crystal  system  method  remark  transition-state energy (relative to the free gas and the empty glass) [eV]
Ta<sub>2</sub>O<sub>5</sub> with an amorphous structure  reaction Ta-O + H2O → Ta-OH + H-O of one molecule with one Ta-O bond, breaking one 2.06 Å bond, chosen for its low saddle-point energy, between an attacked Ta with 5 O ligands and a leaving O linking 2 Ta at an angle of 139°  PBE0-D3(BJ) on r2SCAN+rVV10 geometries  barely checked against measurements; a learned potential made the glass; other bonds change too; probably about 0.2 eV too low, to judge by coupled cluster on molecules; the search is unsure in glasses with a metal; the attacked bond doesn't fully break  -0.23